First-principles data

CsLiCdO2 (P3m1) by WC => me* 0.26 m_0
Au2ZnGeS4 (I-42m) by HSE06 hybrid DFT => me* 0.11 m_0
NaLiCd2I6 (Cm) by PBEsol+D3 => me* 0.30 m_0
Sc2SSe2 (Immm) by mBEEF => me* 0.56 m_0
Na2TaBiO6 (Fm-3m) by MS1 => me* 0.26 m_0
CsK2AsO4 (I-42m) by DFT-LDA => me* 0.43 m_0
Na2ZnSnSeS3 (Cm) by r2SCAN meta-GGA => me* 0.26 m_0
ScAs3Se4Te2 (Cm) by r2SCAN+D3(BJ) => me* 0.31 m_0
Cu2Al2SeS3 (Pm) by optPBE-vdW => me* 0.60 m_0
SrLaAgSe3 (Cmcm) by DFT (PBEsol) => me* 1.07 m_0
Hf4Au4InGa3 (P-43m) by r2SCAN meta-GGA => me* 0.40 m_0
HfGeO4 (P-421m) by BLYP => me* 0.39 m_0
BAl6P6As (R3m) by DFT (PBEsol) => me* 0.21 m_0
Li4Mg3ZnAs4 (P-43m) by MN12-L => me* 0.33 m_0
K2PbTiTe4 (P2/m) by HSE06 hybrid DFT (remark: doubtful) => me* 0.59 m_0
Na2TeCl2Br4 (I4/m) by rMGGAC => me* 1.14 m_0